r²SCAN predicts that In5NiSc in #123 has a mean Bader basin volume (Sc) of 13.0 Å³, a mean Bader basin volume (Ni) of 15.7 Å³ and a mean Bader basin volume (In) of 24.0 Å³.
r²SCAN+rVV10 gives Am3NaI8 in #166 a mean Bader basin volume (Na) of 10.0 Å³, a mean Bader basin volume (Am) of 24.0 Å³ and a mean Bader basin volume (I) of 51.6 Å³.
r²SCAN gives GaCdAsS in #160 a mean Bader basin volume (Cd) of 21.3 Å³, a mean Bader basin volume (Ga) of 16.1 Å³, a mean Bader basin volume (As) of 30.5 Å³ and a mean Bader basin volume (S) of 27.8 Å³.
r²SCAN+rVV10 gives AgSbH2F8 in #2 a mean Bader basin volume (Ag) of 20.1 Å³, a mean Bader basin volume (Sb) of 8.1 Å³, a mean Bader basin volume (H) of 1.1 Å³ and a mean Bader basin volume (F) of 14.8 Å³.
r²SCAN gives Sc2BaO4 in #227 a mean Bader basin volume (Ba) of 25.5 Å³, a mean Bader basin volume (Sc) of 9.0 Å³ and a mean Bader basin volume (O) of 15.5 Å³.
r²SCAN gives Pt4ZrScSi2 in #38 a mean Bader basin volume (Sc) of 10.2 Å³, a mean Bader basin volume (Zr) of 12.9 Å³, a mean Bader basin volume (Pt) of 20.9 Å³ and a mean Bader basin volume (Si) of 10.5 Å³.
r²SCAN+rVV10 predicts that C5H12N2S in C2/c has a mean Bader basin volume (C) of 8.6 Å³, a mean Bader basin volume (H) of 6.2 Å³, a mean Bader basin volume (N) of 10.9 Å³ and a mean Bader basin volume (S) of 30.3 Å³.
r²SCAN predicts that Al3Cu2Mn in #123 has a mean Bader basin volume (Mn) of 15.8 Å³, a mean Bader basin volume (Cu) of 17.7 Å³ and a mean Bader basin volume (Al) of 9.3 Å³.
r²SCAN predicts that La2CP in #1 has a mean Bader basin volume (La) of 22.7 Å³, a mean Bader basin volume (C) of 14.7 Å³ and a mean Bader basin volume (P) of 30.7 Å³.
r²SCAN predicts that Rb4Au3Cd in Pmm2 has a mean Bader basin volume (Rb) of 32.6 Å³, a mean Bader basin volume (Au) of 44.1 Å³ and a mean Bader basin volume (Cd) of 43.5 Å³.
r²SCAN gives CrAgF7 in #62 a mean Bader basin volume (Ag) of 14.7 Å³, a mean Bader basin volume (Cr) of 5.8 Å³ and a mean Bader basin volume (F) of 14.7 Å³.
r²SCAN+U predicts that VNiMg14O16 in #47 has a mean Bader basin volume (Mg) of 4.5 Å³, a mean Bader basin volume (Ni) of 8.6 Å³, a mean Bader basin volume (V) of 9.3 Å³ and a mean Bader basin volume (O) of 13.7 Å³.
r²SCAN+rVV10 predicts that Ag(C8H6ON4S)(PF6) in #8 has a mean Bader basin volume (Ag) of 19.9 Å³, a mean Bader basin volume (C) of 9.1 Å³, a mean Bader basin volume (P) of 2.1 Å³, a mean Bader basin volume (O) of 15.9 Å³, a mean Bader basin volume (N) of 13.1 Å³ and a mean Bader basin volume (H) of 5.3 Å³.
r²SCAN predicts that ZnGaAlO4 in Imma has a mean Bader basin volume (Zn) of 10.4 Å³, a mean Bader basin volume (Ga) of 6.9 Å³, a mean Bader basin volume (Al) of 3.2 Å³ and a mean Bader basin volume (O) of 12.1 Å³.
r²SCAN predicts that Ge3Si2O25P6 in #163 has a mean Bader basin volume (Ge) of 5.6 Å³, a mean Bader basin volume (Si) of 2.7 Å³, a mean Bader basin volume (P) of 2.7 Å³ and a mean Bader basin volume (O) of 15.4 Å³.
r²SCAN+rVV10 predicts that In2CuAgSe4 in #82 has a mean Bader basin volume (Ag) of 23.4 Å³, a mean Bader basin volume (Cu) of 15.6 Å³, a mean Bader basin volume (In) of 21.2 Å³ and a mean Bader basin volume (Se) of 31.3 Å³.
r²SCAN predicts that AlZnSc in #187 has a mean Bader basin volume (Sc) of 12.1 Å³, a mean Bader basin volume (Zn) of 24.1 Å³ and a mean Bader basin volume (Al) of 16.7 Å³.
r²SCAN gives Ag5F2 in C2/m a mean Bader basin volume (Ag) of 17.2 Å³ and a mean Bader basin volume (F) of 11.8 Å³.
r²SCAN+rVV10 gives AlLa3Te6 in #36 a mean Bader basin volume (La) of 23.9 Å³, a mean Bader basin volume (Al) of 8.8 Å³ and a mean Bader basin volume (Te) of 46.2 Å³.
r²SCAN predicts that Pt8B2P in C2/m has a mean Bader basin volume (Pt) of 16.8 Å³, a mean Bader basin volume (B) of 5.7 Å³ and a mean Bader basin volume (P) of 10.8 Å³.
r²SCAN predicts that ScFePH in P4/nmm has a mean Bader basin volume (Sc) of 10.2 Å³, a mean Bader basin volume (Fe) of 11.1 Å³, a mean Bader basin volume (P) of 19.7 Å³ and a mean Bader basin volume (H) of 7.3 Å³.
r²SCAN predicts that BiScO3 in C2/c has a mean Bader basin volume (Bi) of 19.3 Å³, a mean Bader basin volume (Sc) of 8.4 Å³ and a mean Bader basin volume (O) of 13.7 Å³.
r²SCAN+rVV10 gives BaNaAs2 in #62 a mean Bader basin volume (Na) of 10.2 Å³, a mean Bader basin volume (Ba) of 29.6 Å³ and a mean Bader basin volume (As) of 35.8 Å³.
r²SCAN gives AuNb14Ta in #123 a mean Bader basin volume (Ta) of 18.8 Å³, a mean Bader basin volume (Nb) of 17.4 Å³ and a mean Bader basin volume (Au) of 23.3 Å³.
r²SCAN+U+rVV10 predicts that K3MnBr5 in I4/mcm has a mean Bader basin volume (K) of 21.9 Å³, a mean Bader basin volume (Mn) of 14.4 Å³ and a mean Bader basin volume (Br) of 41.0 Å³.
r²SCAN predicts that Ra2N2H in #15 has a mean Bader basin volume (Ra) of 32.7 Å³, a mean Bader basin volume (N) of 15.5 Å³ and a mean Bader basin volume (H) of 16.9 Å³.
r²SCAN predicts that In12Ga4Rh2O15 in Pmn21 has a mean Bader basin volume (In) of 17.6 Å³, a mean Bader basin volume (Ga) of 8.7 Å³, a mean Bader basin volume (Rh) of 22.1 Å³ and a mean Bader basin volume (O) of 13.7 Å³.
r²SCAN gives Sn2Ti2K2O7 in #164 a mean Bader basin volume (K) of 20.1 Å³, a mean Bader basin volume (Ti) of 8.5 Å³, a mean Bader basin volume (Sn) of 28.3 Å³ and a mean Bader basin volume (O) of 17.6 Å³.
r²SCAN gives NiCoLa4 in #11 a mean Bader basin volume (La) of 32.2 Å³, a mean Bader basin volume (Co) of 22.2 Å³ and a mean Bader basin volume (Ni) of 24.0 Å³.
r²SCAN+rVV10 predicts that Bi2Sc2Sr2P in #139 has a mean Bader basin volume (Sr) of 22.4 Å³, a mean Bader basin volume (Sc) of 12.7 Å³, a mean Bader basin volume (Bi) of 55.1 Å³ and a mean Bader basin volume (P) of 28.6 Å³.
r²SCAN predicts that AgPd2Se4 in Fd-3m has a mean Bader basin volume (Ag) of 23.8 Å³, a mean Bader basin volume (Pd) of 16.1 Å³ and a mean Bader basin volume (Se) of 24.9 Å³.
r²SCAN+U predicts that PuCaO4 in #166 has a mean Bader basin volume (Ca) of 11.3 Å³, a mean Bader basin volume (Pu) of 13.3 Å³ and a mean Bader basin volume (O) of 12.7 Å³.